Calculated properties

NbKSe2 in P63/mmc / G0W0@r2SCAN, with spin-orbit coupling where it matters, at 300 K / density-of-states mass of the electrons by G0W0: 4.14 mₑ